[HSE06] Sc4Al3N7 in R3m: calculated band gap = 1.4 eV